Mg2Cd3S5 (Cmc21) by r2SCAN+rVV10 → volume per atom 24.0 A^3/atom
MnGeSi2N5 (P21/m) by r2SCAN meta-GGA → volume per atom 11.0 A^3/atom
Ge2WO5 (P21/c) by r2SCAN meta-GGA → volume per atom 12.8 A^3/atom
SrCo₂NbN₃ (Cmcm) by r2SCAN meta-GGA → volume per atom 14.0 A^3/atom
TiNb (P-3c1) by r2SCAN meta-GGA → volume per atom 17.8 A^3/atom
Ni₂Pd₉AgTe₂ (P4/mmm) by r2SCAN meta-GGA → volume per atom 16.5 A^3/atom
Ba(VO)₂(AsO₄)₂ (Cc) by r2SCAN+U → volume per atom 13.1 A^3/atom
FePdPt₉Cr₂Te₂₀ (P3m1) by r2SCAN meta-GGA → volume per atom 25.5 A^3/atom
CsYSn₄S₁₀ (P-1) by r2SCAN+rVV10 → volume per atom 27.3 A^3/atom
LaSn₃Si₃ (P-1) by r2SCAN meta-GGA → volume per atom 24.4 A^3/atom
YZn₂MoO₆ (Pca2₁) by r2SCAN meta-GGA → volume per atom 12.1 A^3/atom
Sr₈CaAu₆O₁₂ (C2/m) by r2SCAN meta-GGA → volume per atom 18.2 A^3/atom